Experiment gives CaCN2 (R-3m) a density of 2.29 g/cm³ (given as specific gravity). When calcium cyanamide (CaCN2) [R-3m] is calculated with r²SCAN+rVV10, the crystallographic density Dx is 2.32 g/cc and the cohesive energy (E_coh) is 5.94 eV atom⁻¹.

We ran r²SCAN+rVV10 on K2AgVSe4 [Fddd] and found that its crystallographic density Dx is 4.10 g/cc, its energy relative to the most stable decomposition products is -21 meV atom⁻¹ and its cohesive energy (E_coh) is 3.58 eV atom⁻¹.

When Zr4BN3 [I4/mmm] is calculated with r²SCAN+rVV10, the crystallographic density Dx is 6.90 g/cc, the cohesive energy (E_coh) is 7.31 eV atom⁻¹ and the density of states at the Fermi energy is 0.252 per eV per atom.

When Cu16Cd7MnSi8S32 [Cm] is calculated with HSE06, the crystallographic density Dx is 4.16 g/cc and the energy relative to the most stable decomposition products is -2 meV atom⁻¹.